DFT results

In2O3 (amorphous), In atom (bonded to 6 O at 2.04 to 2.39 Å), quenched, defect-free, sample ID 1 by r2SCAN with semicore states (remark: such values missed their lab check, which had only other elements; a learned potential made the glass; the sign means little, as η is near 1) → ¹¹⁵In NQCC (C_Q) 285 MHz
underdense amorphous InGaZnO4 of density 5.53 g/cm³, In atom (bonded to 4 O; to 5 O without the defect; 2.98 Å from the defect) at an O vacancy (charge +2; the missing O was bonded to 3 In; nearest metals In at 2.3 Å, In at 2.4 Å, In at 3.0 Å, Ga at 3.5 Å and In at 3.6 Å) by LAK on r2SCAN geometries (remark: such values missed their lab check, which had only other elements; a learned potential made the glass; includes a lasting rearrangement of the glass) → ¹¹⁵In NQCC (C_Q) -402 MHz
amorphous In-Ga oxide (In:Ga = 1:1), In atom (bonded to 5 O; to 6 O without the defect; 3.97 Å from the defect) at an O vacancy (charge +2; the missing O was bonded to 1 In and 3 Ga; nearest metals In at 2.0 Å, Ga at 2.3 Å, Ga at 2.5 Å, Ga at 2.6 Å and Ga at 2.9 Å) by LAK on r2SCAN geometries (remark: such values missed their lab check, which had only other elements; a learned potential made the glass) → ¹¹⁵In NQCC (C_Q) 248 MHz
a-InGaZnO (In:Ga:Zn = 2:1:1), In atom (bonded to 6 O; to 7 O without the defect; 3.61 Å from the defect) at an O vacancy (charge 0; the missing O was bonded to 3 In and 1 Zn; nearest metals Zn at 1.8 Å, In at 1.9 Å, In at 2.1 Å, In at 2.2 Å and In at 3.6 Å) by r²SCAN (remark: such values missed their lab check, which had only other elements; a learned potential made the glass; includes a lasting rearrangement of the glass) → ¹¹⁵In NQCC (C_Q) -162 MHz, asymmetry ηQ of the quadrupole coupling tensor 0.85
amorphous In-Ga oxide (In:Ga = 3:1), In atom (bonded to 6 O; 2.87 Å from the defect) at interstitial H (charge -1; as H on metal; nearest metals In at 1.8 Å, In at 2.0 Å, Ga at 2.4 Å, In at 2.9 Å and In at 3.5 Å) by HSE06 on r2SCAN geometries (remark: such values missed their lab check, which had only other elements; a learned potential made the glass; usually not the lowest form at this charge; includes a lasting rearrangement of the glass) → ¹¹⁵In NQCC (C_Q) -128 MHz
amorphous In-Ga-Zn oxide (In:Ga:Zn = 4:2:3), In atom (bonded to 5 O; 3.75 Å from the defect) at an O vacancy holding one H (charge -1; as H on metal; the missing O was bonded to 3 In; nearest metals In at 1.4 Å, In at 2.1 Å, In at 2.3 Å, Zn at 2.9 Å and Zn at 3.3 Å) by LAK on r2SCAN geometries (remark: such values missed their lab check, which had only other elements; a learned potential made the glass; it may ionize in a larger cell; metals trap two of the electrons, and in HSE06 such forms are almost never as stable as charge +1) → ¹¹⁵In NQCC (C_Q) -212 MHz
amorphous In-Zn oxide (In:Zn = 5:1), In atom (bonded to 6 O at 2.07 to 2.58 Å), defect-free, quenched sample 2 by r²SCAN (remark: such values missed their lab check, which had only other elements; a learned potential made the glass) → ¹¹⁵In NQCC (C_Q) 290 MHz, asymmetry ηQ of the quadrupole coupling tensor 0.61
amorphous In-Ga-Zn oxide (In:Ga:Zn = 3:1:1), In atom (neighbours O at 2.12, 2.14, 2.15, 2.22 and 2.34 Å; H at 1.80 Å; nearest metal Zn at 3.10 Å; 1.8 Å from the defect) at interstitial H (charge -1; as H on metal; nearest metals In at 1.8 Å, In at 2.2 Å, Ga at 2.9 Å, In at 3.0 Å and Zn at 3.7 Å) by LAK on r2SCAN geometries (remark: such values missed their lab check, which had only other elements; a learned potential made the glass; usually not the lowest form at this charge; includes a lasting rearrangement of the glass) → ¹¹⁵In NQCC (C_Q) -245 MHz, asymmetry ηQ of the quadrupole coupling tensor 0.49
amorphous In-Ga-Zn oxide (In:Ga:Zn = 2:2:1), In atom (bonded to 5 O at 2.02 to 2.46 Å), defect-free, quenched sample 5 by LAK on r2SCAN geometries (remark: such values missed their lab check, which had only other elements; a learned potential made the glass; the sign means little, as η is near 1) → ¹¹⁵In NQCC (C_Q) -212 MHz
a-InGaZnO (In:Ga:Zn = 10:1:1), In atom (bonded to 6 O at 2.08 to 2.33 Å), quenched, defect-free, sample ID 1 by r²SCAN (remark: such values missed their lab check, which had only other elements; a learned potential made the glass) → ¹¹⁵In NQCC (C_Q) -244 MHz, asymmetry ηQ of the quadrupole coupling tensor 0.56
amorphous In-Ga-Zn oxide (In:Ga:Zn = 1:2:1), In atom (bonded to 5 O; to 6 O without the defect; 2.79 Å from the defect) at interstitial H (charge -1; as a hydroxyl; nearest metals Ga at 2.3 Å, In at 2.5 Å, Ga at 2.6 Å, In at 2.8 Å and Ga at 2.9 Å) by r²SCAN (remark: such values missed their lab check, which had only other elements; a learned potential made the glass; it may ionize in a larger cell; metals trap two of the electrons, and in HSE06 such forms are almost never as stable as charge +1; includes a lasting rearrangement of the glass) → ¹¹⁵In NQCC (C_Q) 217 MHz, asymmetry ηQ of the quadrupole coupling tensor 0.81
amorphous In-Zn oxide (In:Zn = 1:1), In atom (bonded to 5 O at 2.05 to 2.59 Å), defect-free, quenched sample 2 by HSE06 on r2SCAN geometries (remark: such values missed their lab check, which had only other elements; a learned potential made the glass) → ¹¹⁵In NQCC (C_Q) -217 MHz